* Sr2Pt3ZnGe4 in P-4m2: optB88-vdW V/N 20.5 Å3/atom
* Ge2S3 in R-3: HSE06 calculated direct gap E_g,dir 1.017 eV
* Zn3TlInSe6 in R3: PBEsol directionally averaged hole effective mass (harmonic mean) 0.146 m_e
* LaAlSe2 in Cm, at 1.5 GPa: evGW0@r2SCAN strong optical absorption onset E_onset at 10 μm⁻¹ 2.535 eV, reflectance at 589 nm 32.13 %, RI at 589 nm 3.616, extinction coefficient at 589 nm 0.071, RI at 193 nm 2.699, extinction coefficient at 193 nm 2.079
* InScAl2N4 in P3m1: mBJ calculated direct gap E_g,dir 2.514 eV
* CaCoAgSi2 in I-4m2, on the lattice of CaCoCuSi2: HSE06 C13 111.1 GPa, C33 232.0 GPa, C44 80.28 GPa, max. atomic spin moment m_s 1.816 Bohr magnetons, Poisson's ratio (Hill) 0.279, longitudinal sound velocity v_l (polycrystalline) 6.581 km/s
* Li10Zn4O9 in P42/nmc, +0.5% biaxial strain in the (001) plane: r²SCAN V/N 9.5 Å3/atom
* Zr2CoAu3 in P4mm, on the lattice of Zr2PdAu3: r²SCAN total magnetic moment per atom 0.12 μ_B/atom
* S in P21/c, +2% biaxial strain in the (010) plane, other dimensions held: HSE06+D3(BJ) calculated E_gap 3.38 eV [experiment: unstrained S (Fddd): band gap = 2.6 eV (300 K)]
* Cu3AuS2 in R32: HSE12s calculated direct gap E_g,dir 2.644 eV, directionally averaged hole effective mass (harmonic mean) 1.106 m_e
* Zn4TaNbO9 in P3c1: r²SCAN V/N 11.0 Å3/atom
* Pd4Cd5 in C2/m: r²SCAN mean bond length between the Cd site and its 12 nearest neighbours 2.918 Å
* SOCl2 in P21/m: rev-vdW-DF2 enthalpy of formation -0.73 eV/atom
* MgZn2SeTe2 in P3m1: PBEsol enthalpy of formation -0.59 eV/atom
* VNi5Cu2 in I4/mmm, +2.4% biaxial strain in the (001) plane, other dimensions held: OFR2 DOS near E_F (about ±0.2 eV) 0.753 states/eV per atom
* Ni2Cu in Immm: PBEsol total magnetic moment per atom 0.30 μ_B/atom